α-cristobalite SiO2(101) with 4.9 × 10¹⁴ F atoms per cm², ligand transfer F* + Zn(CH3)2 → CH3* + ZnF(CH3), which hands CH3 to a top Si atom (originally bonded to 3 O and 1 F), 1.63 nm² cell by ωB97M-V//r2SCAN+rVV10 with a CCSD(T) cluster correction (remark: not checked against measurements) => initial-state adsorption energy E_ads (negative values indicate binding) -0.36 eV, energy change of reaction, separated reactants to products after desorption 0.33 eV, reaction energy from the separated reactants to the adsorbed products, before desorption -0.16 eV, desorption energy of the volatile product 0.49 eV
bare Ge(001)-2×1 surface, reaction SiH3CH3(g) → SiH2CH3* + H* (dissociative adsorption; SiH2CH3 goes to the Ga atom and H to the Ge atom) at the two atoms of one dimer (bare Ge and bare Ga), 2.56 nm² cell by r2SCAN+rVV10 (remark: not checked against measurements) => binding energy before reaction (negative if bound) -0.48 eV, energy of reaction from isolated reactants to product, at the best site identified -1.05 eV
Si0.5Ge0.5(100)-(2×1), with one Cl on each dimer atom, etch step (*Ge)(*Si)GeCl2 + HCl(g) → (*Si)GeCl3 + *GeH (HCl breaking the Ge-Ge back bond; once the site has reacted with 1 Cl2), at the Ge that starts bonded to Cl at 2.18, Cl at 2.27, Si at 2.44 and Ge at 2.52 Å, whose 2.52 Å bond breaks, 1.22 nm² cell by RPBE//r2SCAN+rVV10 (remark: not checked against measurements; includes the strain of a crowded layer; one random arrangement of the alloy) => binding energy of the reactant to the surface (negative if bound) 0.07 eV, product energy minus the sum of the isolated reactant energies 0.50 eV
chlorine-passivated (2×1) reconstruction of the silicon (001) surface, outside the reaction site, reaction AsH3(g) → AsH2* + H* (dissociative adsorption) at the two atoms of one dimer (bare Si and bare Si), 2.36 nm² cell by HSE06-D3(BJ)//r2SCAN+rVV10 with a ωB97M-V cluster correction (remark: not checked against measurements) => binding energy before reaction (negative if bound) -1.27 eV, reaction energy with the separated reactants as the zero of energy, to the product -2.74 eV